* amorphous InGaZnO4 generated with a cooling rate of 270 K/ps, O atom (bonded to 1 In and 2 Ga; 3.00 Å from the defect) at an O vacancy (charge +2; the missing O was bonded to 2 In and 1 Ga; nearest metals Ga at 1.9 Å, In at 2.4 Å, In at 2.6 Å, Ga at 3.5 Å and Ga at 3.5 Å): r2SCAN (remark: such values missed their lab check; a learned potential made the glass) quadrupole coupling C_Q of ¹⁷O 6.32 MHz, field-gradient asymmetry η 0.40